Calculated properties

Si(110) with H termination away from the reaction site, reaction SnH3* → SnH* + H2(g) (elimination from an adsorbed fragment; the group's H leaves with one of its own H atoms) at two bonded surface atoms (Si-SnH3 and Si-H), surface cell area 1.25 nm²
functional: r²SCAN+rVV10
remark: the surface rearranged as it relaxed
zero-point correction to the activation barrier: -0.08 eV
zero-point correction to the reaction energy (to the separated products): -0.11 eV